First-principles data

Calculations on the gas-phase dissociative ionization e⁻ + W(iPr)F5 → WF5⁺ + iPr + 2 e⁻ with r²SCAN-D4//ωB97X-D3(BJ) (remark: not checked against measurements) yield a thermochemical threshold energy at 0 K of 10.68 eV.
Calculations on the gas-phase dissociative electron attachment e⁻ + SiCl3(StBu) → SiCl3 + StBu⁻ with B2GP-PLYP-D3(BJ)//ωB97X-D3(BJ) (remark: not checked against measurements) yield a thermochemical threshold energy at 0 K of 1.74 eV.
With r²SCAN-D4//ωB97X-D3(BJ), we obtain for the gas-phase dissociative electron attachment e⁻ + LaCl3(OH2) → LaCl2(OH2)⁻ + Cl (remark: not checked against measurements) a thermochemical threshold energy at 0 K of 4.49 eV.
Calculations on the OH⁺ + GeH + 2e⁻ fragmentation channel of gas-phase GeH(OH) under electron impact with ωB97M-V//ωB97X-D3(BJ) (remark: not checked against measurements) yield a thermochemical threshold energy at 0 K of 17.22 eV.